DFT results

Mo(CO)6 adsorbed on a full inhibitor layer of octylphosphonic acid (bound by OctPO3H2 → PC8H18O3* + ½ H2; 5.4 per nm²) on clean W(110) (supercell area 1.48 nm², p_gas = 10 Pa) was studied in transition-state theory on optB88-vdW//r²SCAN+rVV10 (remark: not checked against measurements; with estimated vibrations), where its log10(θ) at adsorption-desorption equilibrium for the intact molecule, 250 °C, reactions ignored equals -6.5.
Within transition-state theory on rev-vdW-DF2//r²SCAN+rVV10, Mo(CO)6 adsorbed on a full inhibitor layer of ethanethiol (bound by EtSH → C2H5S* + ½ H2; 5.9 per nm²) on clean Mo(110) (supercell area 1.54 nm², p_gas = 10 Pa) (remark: not checked against measurements; with estimated vibrations) is found to have a log10(θ) at adsorption-desorption equilibrium for the intact molecule, 250 °C, reactions ignored of -9.7.